DFT results

We ran r2SCAN+rVV10 on the (01-11) surface of Ga3O3(AsO4) (R3m) (remark: may be polar) and found that its E<sub>surf</sub> is 1.60 J/m².

We ran DFT (r2SCAN) on the (101) surface of SrCu4Si3 (P4/mmm) and found that its E<sub>surf</sub> is 0.97 J/m².

When the (110) facet of cubic perovskite strontium ferrate(IV) is calculated with DFT (r2SCAN), the E<sub>surf</sub> is 1.01 J/m².

When the (112) surface of Fe2CoAl (P4/nmm) is calculated with DFT (r2SCAN), the E<sub>surf</sub> is 2.32 J/m².

We ran DFT (r2SCAN) on the (10-14) facet of Sc<sub>3</sub>ZrO (R3m, rhombohedral) and found that its E<sub>surf</sub> is 1.36 J/m².

We ran r2SCAN+U on the (10-11) facet of O3-potassium chromite and found that its E<sub>surf</sub> is 0.89 J/m².

When the (100) facet of BaW<sub>2</sub>O<sub>6</sub> (Cmcm, orthorhombic) is calculated with DFT (r2SCAN), the E<sub>surf</sub> is 1.14 J/m².

When the (211) facet of ordered ZnTe<sub>0.125</sub>Se<sub>0.875</sub> (F-43m, cubic) is calculated with DFT (r2SCAN) (remark: may be polar), the E<sub>surf</sub> is 0.69 J/m².

When the (0001) facet of Ni<sub>2</sub>FeSbO<sub>6</sub> (R3, rhombohedral) is calculated with r2SCAN+U, the E<sub>surf</sub> is 1.30 J/m².

We ran r2SCAN+U on the (01-18) facet of La<sub>2</sub>CoGaO<sub>6</sub> (R-3, rhombohedral) (no spin) and found that its E<sub>surf</sub> is 1.66 J/m².

When the (101) facet of PdCu<sub>5</sub>Ga<sub>2</sub> (Pbam, orthorhombic) is calculated with DFT (r2SCAN), the E<sub>surf</sub> is 1.47 J/m².

When the (011) facet of low-temperature germanium disulfide (Fdd2, orthorhombic) is calculated with r2SCAN+rVV10, the E<sub>surf</sub> is 0.29 J/m².

When the (116) facet of Zn<sub>4</sub>BeS<sub>5</sub> (I-4m2, tetragonal) is calculated with DFT (r2SCAN), the E<sub>surf</sub> is 0.66 J/m².

When the (10-14) surface of CdAlBiTe (R3m) is calculated with DFT-PBEsol, the E<sub>surf</sub> is 0.45 J/m².

We ran r2SCAN+U on the (310) facet of nickel metavanadate (C2/c, monoclinic) and found that its E<sub>surf</sub> is 0.55 J/m².

We ran DFT (r2SCAN) on the (101) facet of kesterite Ag<sub>2</sub>ZnSiSe<sub>4</sub> and found that its E<sub>surf</sub> is 0.33 J/m².

We ran DFT-PBEsol on the (10-10) facet of NbCrGe (P-62m, hexagonal) (no spin) and found that its E<sub>surf</sub> is 2.61 J/m².

We ran DFT (r2SCAN) on the (001) facet of CaOs<sub>2</sub>Al<sub>10</sub> (Cmcm, orthorhombic) and found that its E<sub>surf</sub> is 1.36 J/m².

When the (20-21) facet of CaAg<sub>3</sub>Ga<sub>2</sub> (P6/mmm, hexagonal) is calculated with DFT (r2SCAN), the E<sub>surf</sub> is 0.81 J/m².

When the (-111) surface of Co(C6H6O2N4S)2(NO3)2 (P-1) is calculated with DFT (r2SCAN) (remark: perhaps lowered by a distortion), the E<sub>surf</sub> is 0.11 J/m².

We ran DFT (r2SCAN) on the (100) facet of lithium tetrachlorogallate (P2<sub>1</sub>/c, monoclinic) and found that its E<sub>surf</sub> is 0.08 J/m².

We ran DFT (r2SCAN) on the (10-17) surface of Sc2SnTe (R-3m) and found that its E<sub>surf</sub> is 0.71 J/m².

We ran DFT (r2SCAN) on DyNi₄Si (130) (Cmmm) (ISPIN = 1) and found that its E<sub>surf</sub> is 2.11 J/m².

When the (010) surface of Cd3Te2Se (Imm2) is calculated with r2SCAN+rVV10, the E<sub>surf</sub> is 0.37 J/m².